DFT results

When NbTiSb (space group I4mm) is calculated with vdW-DF-cx, the elastic constant C13 is 91.87 GPa, the elastic constant C33 is 293.1 GPa, the elastic constant C44 is 79.10 GPa, the VRH Poisson's ratio is 0.269, the longitudinal sound speed in the polycrystalline material is 5.697 km/s and the transverse sound velocity vt of the polycrystalline aggregate is 3.201 km/s.
We ran r²SCAN on CdAg7 (space group Fm-3m) and found that its bulk modulus B is 100 GPa.
When MoTa2O8 (space group Cmm2) (under an applied pressure of 15 GPa) is calculated with GGA-PBEsol, the harmonic average of the effective mass of holes over crystal directions is 2.249 m0.
We ran HSE on MoPt2-type Ni2V (+3% shear deformation between [010] and [100]) and found that its density of states within about 0.2 eV of the Fermi energy is 0.600 states/eV per atom, its average Fermi velocity is 5.032 10⁵ m/s, its ΔE vs. the undeformed cell is 3.958 meV per atom and its shear stress is 3.818 GPa.
We ran r²SCAN on ordered Ta0.5Nb0.5N (space group Pmma) and found that its unit-cell edge length a is 5.601 Å, its unit-cell edge length b is 2.959 Å, its unit-cell parameter c is 5.127 Å, its ρ_calc is 11.80 g/cm³ and its average nearest-neighbor distance ⟨dNN⟩ is 2.206 Å.
We ran PET-OMat-S (machine-learned potential) on A15 V3Ge (remark: without LO-TO splitting) and found that its highest phonon wavenumber at q = 0 (without LO–TO splitting) is 252 cm⁻¹.
When Ru2ScKO6 (space group P4/mmm) is calculated with GGA-PBEsol, the E_form is -1.58 eV/atom.
When C10H5ClO3 (space group P-1) (at 2 GPa) is calculated with DD-r2SCANH, the calculated minimum direct band gap is 5.293 eV.
When VHfSi (space group P-62m) is calculated with LDA, the net spin moment is 0.14 μB/atom.
When TaTiCo3Al3 (space group Pmm2) is calculated with MACE-MPA-0 (machine-learned potential), the E_form is -0.28 eV/atom.
We ran r2SCAN+rVV10 on ordered CGe0.5Si0.5 (space group R3m) (under biaxial strain of -1% in the (0001) plane) and found that its unit-cell edge length a is 2.866 Å, its unit-cell parameter c is 39.69 Å, its ρ_calc is 4.402 g/cm³, its average nearest-neighbor distance ⟨dNN⟩ is 1.842 Å, its distance from silicon to the closest atom in its first coordination shell is 1.802 Å and its distance from silicon to the furthest atom in its first coordination sphere is 1.844 Å.
We ran PET-MAD-S 1.6 (machine-learned potential) on Ga3B3As4P2 (space group P3m1) and found that its E_form is -0.09 eV/atom.